Computed values

r2SCAN+rVV10 gives an Al atom (bonded to C, and to 3 Cu of the surface) of intact adsorbed AlMe on bare Cu(111) (coverage 1.14 per nm²) a bond length Al-C of 1.94 Å, a shortest bond length Al-Cu (to the surface) of 2.40 Å, a longest bond length Al-Cu (to the surface) of 2.42 Å and a height above the adsorbate-free surface's top heavy atom of 1.9 Å.

r2SCAN with half a core hole gives an O atom (neighbours Ga at 1.85 Å (which has 4 O), In at 2.12 Å (6 O), Zn at 2.13 Å (4 O), In at 2.52 Å (6 O)) in a-InGaZnO<sub>4</sub> cooled at a rate of 3 × 10¹² K/s (pristine, quenched model 8, 1 eV broadening, energies calibrated against the measured ZnO peak) (remark: not checked against measurements; a learned potential made the glass) a peak cross-section of the O K-edge absorption (1st of 2 peaks) of 0.92 Mb and a peak cross-section of the O K-edge absorption (2nd of 2 peaks) of 1.29 Mb.